When the ligand transfer F* + CF3COOH → CF3COO* + HF, which hands CF3COO to a top Si atom (originally bonded to 3 O and 1 F) on α-cristobalite SiO2(101) with 4.9 F per nm² (1.63 nm² cell) is calculated with r2SCAN+rVV10, the r(O–Si) for the newly formed bond, product is 1.66 Å.